DFT results

r²SCAN+rVV10 gives the reaction CH3* + H* → CH4(g) (recombinative desorption) at the two atoms of one dimer (Ge-CH3 and Sn-H) on Cl/Ge(001)-(2×1), Cl-covered everywhere but the reaction site (2.56 nm² slab cell) (remark: the surface rearranged as it relaxed) a zero-point energy difference between transition state and initial state of -0.05 eV and a ΔZPE of reaction (to separated products) of 0.04 eV.

HSE06-D3(BJ)//r²SCAN+rVV10 predicts that the reaction O-H* + O-Ta(NtBu)(NMe2)2* → (O)2Ta(NtBu)(NMe2)* + HNMe2 (later ligand exchange; following O-H* + Ta(NtBu)(NMe2)3 → O-Ta(NtBu)(NMe2)2* + HNMe2; the grafted Ta is bonded to one O of the surface) on amorphous SiO2 with 4.1 OH per nm² (1.45 nm² cell) (remark: not checked against measurements; may be largely strain; one patch of a glass that a learned potential made) has an energy of the separated products relative to the initial state of 0.43 eV, a reaction energy to the adsorbed products, before desorption of -0.28 eV and a desorption energy of the gaseous byproduct of 0.71 eV.

HISS predicts that a defect pair of a substitutional indium impurity at the gallium site and a vacancy on the gallium sublattice in wurtzite gallium mononitride [P6₃mc] (net magnetization 2 μB (q = +1), 3 μB (q = 0)) (remark: the same atoms are lower as another defect; may be a broken-symmetry spin state; the spin is unsure; the carrier's state changes on the way, so the curve is extrapolated; the carrier changes its orbital on the way; such barriers missed their lab check, and real ones can be far lower) has a Marcus barrier for electron capture in charge state +1 of 1.91 eV.

HSE06 on r²SCAN geometries gives a Ga atom (bonded to 4 O; 2.22 Å from the defect) at interstitial H (charge -1; as a hydroxyl; nearest metals Ga at 2.2 Å, In at 2.6 Å, Ga at 2.8 Å, Ga at 2.8 Å and Ga at 3.1 Å) in amorphous In-Ga oxide (In:Ga = 1:5) (remark: such values missed their lab check; a learned potential made the glass; metals trap two of the electrons, and in HSE06 such forms are almost never as stable as charge +1; includes a lasting rearrangement of the glass) a NQCC C_Q for Ga-71 of -15.0 MHz.